Computed values

Hf(NMe2)4 adsorbed on Si0.5Ge0.5(100)-(2×1), with one H on each dimer atom, molecularly adsorbed at 0.82 per nm² by r2SCAN+rVV10 (remark: one random arrangement of the alloy) => shortest nonbonded distance from adsorbate Hf to surface H 3.17 Å, largest change in Hf-N bond length on adsorption 0.011 Å